| compound | space group | theory | remark | formation energy [eV per atom] |
|---|---|---|---|---|
| Fe$_{6}$AlGe | P4/mmm, tetragonal | DFT (r2SCAN) | - | -0.13 |
| GaSc$_{3}$N$_{4}$ | C2/m, monoclinic | MACE-MPA-0 (machine-learned potential) | - | -1.45 |
| MgHg$_{2}$Se$_{2}$Te | Cmc2$_{1}$, orthorhombic | DFT (r2SCAN) | - | -0.61 |
| Cs$_{2}$SiAsP | Ima2, orthorhombic | PBEsol+D3(BJ) | - | -0.53 |
| Si5C3Ge2 | I-4m2 | hybrid DFT (HSE06) | - | 0.22 |
| IrPtAl$_{4}$ | C2/m, monoclinic | MS0 | - | -0.80 |
| InSc$_{3}$N$_{2}$As$_{2}$ | P3m1, trigonal | DFT (r2SCAN) | - | -0.89 |
| Zr2TiPd2In3 | Amm2 | DFT (r2SCAN) | - | -0.54 |
| BaSiClF$_{5}$ | I4mm, tetragonal | AM05 | - | -3.18 |
| La$_{4}$IrZn$_{3}$ | P4/mmm, tetragonal | r2SCAN+SOC | - | -0.42 |
| Ta$_{3}$NbSb$_{4}$O$_{4}$ | P1, triclinic | WC | - | -1.18 |
| chalcopyrite AgAlSe$_{2}$ | - | DFT (r2SCAN) | - | -0.74 |
| Al$_{2}$InP$_{3}$ | P6$_{3}$22, hexagonal | vdW-DF3-opt2 | - | -0.19 |
| Ta$_{4}$W$_{5}$ | P$\bar{3}$m1, trigonal | MACE-MPA-0 (machine-learned potential) | - | -0.12 |
| Li$_{2}$Cd$_{2}$PSb | R3m, rhombohedral | PBEsol+D3 | doubtful: it includes the strain energy of another functional's geometry | -0.40 |
| Mg$_{3}$ZnSe$_{4}$ | Cm, monoclinic | DFT (LDA) | - | -1.03 |